DFT results

formula & method & minimum bond length from adsorbed-species carbon to surface titanium [Å] & maximum C-H bond length within the adsorbate [Å] & max. C-C bond length (adsorbate) [Å] \\
\hline
CH$_3$CCH$_2$* on N/Ti-terminated TiN(100) & rev-vdW-DF2 & 2.18 & 1.11 & 1.51 \\